Computed values

Compound, Symmetry, System, Functional, Remark, Result
NbMoW5, Cm, (001) in-plane biaxial strain of +1.5%, PBEsol, doubtful: it relaxed to a cell whose proportions differ from the given one's by over 8%, theoretical band gap 0.00 eV
Nb3Cr, C2/m, -, r2SCAN, -, lattice constant a 5.428 Å; lattice constant b 9.070 Å; lattice constant c 3.184 Å; density 8.362 g/cm³; mean distance to the nearest neighbour 2.677 Å; β of the conventional cell 123.1 °